Computed values

(0001) face of 4H-SiC, each outermost silicon atom capped by one OH, after exchanging 1.0 OH per square nanometer for fluorine, surface area of 0.98 nm² per cell by r²SCAN+rVV10 (remark: on the hexagonally stacked one of this polytype's two terraces; the starting surface has a lower form; this method missed its lab check on level shifts) => highest occupied level of the slab's upper half (relative to vacuum) -6.11 eV, lowest unoccupied level of the slab's upper half (relative to vacuum) -3.11 eV
a rearranged form of amorphous Si3N4 with F and NH, after replacing 1.7 N per nm² by 3 F each, 1.16 nm² cell by HSE06//r²SCAN+rVV10 (remark: a rebuilt layer, which a real surface needn't reach; one patch of a glass that a learned potential made) => highest occupied level of the slab's upper half (relative to vacuum) -7.32 eV, lowest unoccupied level of the slab's upper half (relative to vacuum) -1.98 eV
initially bare InP(110), after adsorbing 16.3 H per nm², 1.47 nm² cell by HSE06//r²SCAN+rVV10 (remark: a rebuilt layer, which a real surface needn't reach; r2SCAN+rVV10 missed its lab check on level shifts) => highest occupied level of the slab's upper half (relative to vacuum) -4.64 eV, lowest unoccupied level of the slab's upper half (relative to vacuum) -2.13 eV
initially clean monoclinic HfO$_2$($\bar{1}$11) with 5.3 HCl per nm² adsorbed, surface area of 1.31 nm² per cell by r²SCAN+rVV10 (remark: a rebuilt layer, which a real surface needn't reach) => highest occupied level of the slab's upper half (relative to vacuum) -7.55 eV, lowest unoccupied level of the slab's upper half (relative to vacuum) -3.17 eV
initially clean, siloxane-capped alpha-quartz SiO$_2$(0001) after adsorption of 4.9 × 10¹⁴ HBr molecules/cm², surface area of 1.44 nm² per cell by r²SCAN+rVV10 (remark: a rebuilt layer, which a real surface needn't reach) => highest occupied level of the slab's upper half (relative to vacuum) -7.72 eV, lowest unoccupied level of the slab's upper half (relative to vacuum) -1.56 eV
rearranged bare β-Ga$_2$O$_3$(010) after HBr adsorption to a coverage of 10.2 nm⁻², surface area of 1.37 nm² per cell by HSE06//r²SCAN+rVV10 (remark: a rebuilt layer, which a real surface needn't reach) => highest occupied level of the slab's upper half (relative to vacuum) -8.09 eV, lowest unoccupied level of the slab's upper half (relative to vacuum) -3.94 eV
OH-covered am-InGaZnO$_4$ in a rearranged geometry, with 6.9 × 10¹⁴ OH/cm² replaced by Br, surface area of 1.16 nm² per cell by r²SCAN+rVV10 (remark: a rebuilt layer, which a real surface needn't reach; one patch of a glass that a learned potential made) => highest occupied level of the slab's upper half (relative to vacuum) -7.18 eV, lowest unoccupied level of the slab's upper half (relative to vacuum) -5.39 eV
TiO$_2$(110) (rutile, initially clean) + 1.7 HBr(ads) per nm², surface area of 1.15 nm² per cell by r²SCAN+rVV10 (remark: sensitive to the slab's thickness) => highest occupied level of the slab's upper half (relative to vacuum) -7.74 eV, lowest unoccupied level of the slab's upper half (relative to vacuum) -5.46 eV
AlN(0001) with 75% of the surface Al atoms terminated by NH$_2$ and 25% by NH$_3$, after adsorption of 6.0 HF/nm², surface area of 1.00 nm² per cell by r²SCAN+rVV10 (remark: the polar slab has an unscreened field) => highest occupied level of the slab's upper half (relative to vacuum) -5.09 eV, lowest unoccupied level of the slab's upper half (relative to vacuum) -0.77 eV
hydroxylated rutile SnO2(110), with 4.7 terminal OH and 4.7 bridging OH per nm², after replacing 0.8 OH per nm² by Cl, surface area of 1.29 nm² per cell by r²SCAN+rVV10 (remark: sensitive to the slab's thickness) => highest occupied level of the slab's upper half (relative to vacuum) -7.60 eV, lowest unoccupied level of the slab's upper half (relative to vacuum) -5.40 eV
initially clean GaN(10$\bar{1}$0) with 1.0 adsorbed HCl molecules per nm², surface area of 0.99 nm² per cell by r²SCAN+rVV10 => highest occupied level of the slab's upper half (relative to vacuum) -6.34 eV, lowest unoccupied level of the slab's upper half (relative to vacuum) -4.31 eV
Ge(100) slab with N surface coverage of 9.4 atoms per square nanometre, built from the bare p(2×2) surface with buckled dimers, surface area of 1.28 nm² per cell by HSE06//r²SCAN+rVV10 (remark: a rebuilt layer, which a real surface needn't reach; r2SCAN+rVV10 missed its lab check on level shifts) => highest occupied level of the slab's upper half (relative to vacuum) -4.90 eV, lowest unoccupied level of the slab's upper half (relative to vacuum) -3.67 eV
a rearranged form of amorphous Ta2O5 with OH, after adsorbing 3.1 HF per nm², 1.27 nm² cell by HSE06//r²SCAN+rVV10 (remark: one patch of a glass that a learned potential made) => highest occupied level of the slab's upper half (relative to vacuum) -8.20 eV, lowest unoccupied level of the slab's upper half (relative to vacuum) -3.18 eV
initially bare bixbyite In2O3(111), after replacing 6.8 O per nm² by 2 Br each, 1.78 nm² cell by r²SCAN+rVV10 (remark: a rebuilt layer, which a real surface needn't reach) => highest occupied level of the slab's upper half (relative to vacuum) -7.31 eV, lowest unoccupied level of the slab's upper half (relative to vacuum) -5.03 eV
Si$_{0.5}$Ge$_{0.5}$(100)-(2×1), with one H on each dimer atom, after replacing 6.5 H per nm² by I, surface area of 1.23 nm² per cell by HSE06//r²SCAN+rVV10 (remark: one random arrangement of the alloy; r2SCAN+rVV10 missed its lab check on level shifts) => highest occupied level of the slab's upper half (relative to vacuum) -5.83 eV, lowest unoccupied level of the slab's upper half (relative to vacuum) -4.24 eV
hydroxylated m-ZrO$_2$($\bar{1}$11) (4.5 bridging OH nm⁻²) after exchange of 0.8 OH nm⁻² for Br, surface area of 1.33 nm² per cell by r²SCAN+rVV10 => highest occupied level of the slab's upper half (relative to vacuum) -6.58 eV, lowest unoccupied level of the slab's upper half (relative to vacuum) -2.53 eV
H-passivated Si(110) slab, one H per top Si atom, with 4.8 HCl per square nanometre adsorbed on it, surface area of 1.25 nm² per cell by r²SCAN+rVV10 (remark: a rebuilt layer, which a real surface needn't reach; this method missed its lab check on level shifts) => highest occupied level of the slab's upper half (relative to vacuum) -5.69 eV, lowest unoccupied level of the slab's upper half (relative to vacuum) -4.34 eV
initially clean GaAs(110) with 8.9 adsorbed HF molecules per nm², surface area of 1.35 nm² per cell by HSE06//r²SCAN+rVV10 (remark: r2SCAN+rVV10 missed its lab check on level shifts) => highest occupied level of the slab's upper half (relative to vacuum) -6.43 eV, lowest unoccupied level of the slab's upper half (relative to vacuum) -4.45 eV
surface formed by adsorbing 4.4 HF per nm² on hydroxylated MgO(111) with 13.1 bridging OH groups per nm², surface area of 0.92 nm² per cell by r²SCAN+rVV10 (remark: a rebuilt layer, which a real surface needn't reach) => highest occupied level of the slab's upper half (relative to vacuum) -6.32 eV, lowest unoccupied level of the slab's upper half (relative to vacuum) -1.46 eV
fluorinated wurtzite ZnO(0001) (5.6 bridging F/nm²) after adsorption of 3.7 HF/nm², surface area of 1.08 nm² per cell by HSE06//r²SCAN+rVV10 (remark: a rebuilt layer, which a real surface needn't reach; the polar slab has an unscreened field) => highest occupied level of the slab's upper half (relative to vacuum) -6.72 eV, lowest unoccupied level of the slab's upper half (relative to vacuum) -3.75 eV